DFT results

Q: What does PBEsol give for ordered Mg₀.₇₅Zn₀.₂₅O (P4/nmm, #129) ((001) in-plane biaxial strain of -1.5%) (remark: without LO-TO splitting)?
A: The highest zone-center phonon is 645 cm⁻¹.

Q: What does r2SCAN give for AgCuCdGeS₄ (I4̄, #82)?
A: The volume is 21.3 Å³ per atom.

Q: What does AM05 give for Mg2CdHg4S7 (R3m)?
A: The theoretical smallest direct gap is 0.379 eV.

Q: What does EAM (force field) give for PtAu₂Cu (Cmmm, #65) (remark: without LO-TO splitting)?
A: The highest zone-center phonon is 184 cm⁻¹.

Q: What does BEEF-vdW give for Au2Mn (C2/m)?
A: The magnetic moment is 1.37 μB per atom.
When Au2Mn (tetragonal, I4/mmm) is measured, the saturation moment per atom is 1.16 μB (in a saturating field, field-induced ferromagnetic state, extrapolated to infinite field and 0 K, magnetization).

Q: What does PBEsol give for ScAgTe₂ (P4̄2₁m, #113)?
A: The formation energy is -0.78 eV per atom.

Q: What does r2SCAN give for Pb₃ZnSe₄ (I4̄2m, #121) (same cell size and shape as Hg₃ZnSe₄)?
A: The lowest optical phonon at the zone centre (negative if imaginary) is -83.84 cm⁻¹.

Q: What does vdW-DF3-opt2 give for HfS₂ (P6₃mc, #186)?
A: The lowest optical phonon at the zone centre (negative if imaginary) is 24.89 cm⁻¹.

Q: What does HSE06 give for VWN₂ (Pmm2, #25) (remark: doubtful: it includes the strain energy of another functional's geometry)?
A: The formation energy is -0.76 eV per atom.

Task: estimate the r²SCAN+SOC result for Ga₂InNSb₂ (Imm2, #44).
Answer: formation energy -0.12 eV per atom

Q: What does MACE-MPA-0 (machine-learned potential) give for In₅NAs₄ (Imm2, #44)?
A: The volume is 26.3 Å³ per atom.

Task: estimate the evGW0@r²SCAN result for MgAl₄As₄Se (R3m, #160).
Answer: theoretical band gap 2.25 eV

Q: What does PET-OMAD-S (machine-learned potential) give for half-Heusler HfPtGe (+3.6% [001] uniaxial strain)?
A: The volume is 19.1 Å³ per atom.

Task: estimate the r2SCAN result for Hf3Zr5Al4 (Cm).
Answer: volume 20.8 Å³ per atom

Q: What does HSE06 give for Ni₂Cu₂Al (I4/mmm, #139) ((001) in-plane biaxial strain of -2%) (remark: doubtful: it relaxed to a cell whose proportions differ from the given one's by over 8%)?
A: The volume is 11.5 Å³ per atom.

Task: estimate the AK13 result for KGaO₂ (P6₃/mmc, #194) (remark: doubtful).
Answer: hole mass (harmonic mean over directions) 1.945 m_e

Task: estimate the HSE06 result for LaTiAu2Zn (I-4m2).
Answer: formation energy -0.46 eV per atom

Task: estimate the PBEsol result for Ti₄Cr (I4/m, #87).
Answer: density of states within about 0.2 eV of the Fermi level 1.410 states/eV per atom, shear modulus (Hill average) 39.97 GPa, Young's modulus (Hill average) 108.4 GPa, elastic constant C11 172.1 GPa, elastic constant C12 104.2 GPa and elastic constant C13 87.04 GPa

Task: estimate the Stillinger-Weber (force field) result for Hg₂ZnSeTe₂ (Imm2, #44) (-3.6% [100] uniaxial strain).
Answer: lowest optical phonon at the zone centre (negative if imaginary) 45.47 cm⁻¹

Q: What does rSCAN give for SrNiH₆ (R3̄m, #166)?
A: The hole mass (harmonic mean over directions) is 0.531 m_e.

Task: estimate the r²SCAN+rVV10 result for Sb₂AsBi₉ (P1, #1).
Answer: lowest optical phonon at the zone centre (negative if imaginary) 29.91 cm⁻¹

Q: What does PBEsol give for LaYSc₂Sb₂ (Imma, #74)?
A: The longitudinal speed of sound in a polycrystal is 4.552 km/s, the transverse speed of sound in a polycrystal is 2.545 km/s and the elastic Debye temperature is 284.0 K.

Q: What does PBEsol give for TiRu₂MoN₄ (P3m1, #156)?
A: The formation energy is -0.26 eV per atom.

Q: What does r2SCAN give for ScGaAlN3 (P-3m1) (remark: doubtful)?
A: The lattice thermal conductivity along the c axis at 300 K is 5.462 W/(m K).